DFT results

1. Fe13Ga9 (C2/m): r2SCAN avg. Bader vol. (Fe) 12.1 Å^3, avg. Bader vol. (Ga) 14.4 Å^3
2. C5H9N2O8Y (C2221): r2SCAN+rVV10 2p-projected electron count per C site in the occupied bands 2.0, mean energy of the filled carbon 2p states measured from the valence band edge -5.51 eV, 2p-projected electron count per O site in the occupied bands 4.7, mean energy of the filled oxygen 2p states measured from the valence band edge -2.58 eV
3. Cs2NaBiCl6 (cesium sodium bismuth chloride) (R-3): r2SCAN+rVV10 CBM effective mass 0.68 mₑ
4. Cu2NiP (R3m): r2SCAN K_0 151 GPa
5. MnO6Sr2Ti (P4/mmm): r2SCAN+U ab-plane hole mass 1.9 mₑ, hole mass parallel to the c-axis 1.8 mₑ
6. MgNi14Y3 (R3m): r2SCAN net magnetization 0.23 μB/atom
7. CaIrCuGe2 (I-4m2): r2SCAN density of states at the Fermi level with spin-orbit coupling 0.41 per eV per atom
8. Cl8MnNa2Np (P2/m): r2SCAN+U+rVV10 m*_DOS (electrons) 8.6 mₑ, N_c at 300 K 6.3e+20 per cm³, energy difference from the first conduction band to the next with the same spin 0.00 eV, energy of the opposite-spin conduction band minimum above the CBM 0.57 eV, hole effective mass m_h* 1.9 mₑ, density-of-states mass m_d* for holes 2.7 mₑ